{"compound": "Cr2MgCl6", "space_group": "#12", "method": "r2SCAN+rVV10", "mean distance from the Cr site to its 6 nearest neighbours [Å]": 2.508}
{"compound": "CrTa2Se4", "space_group": "C2/m", "method": "GGA-PBEsol", "mean distance from the Cr site to its 6 nearest neighbours [Å]": 2.563}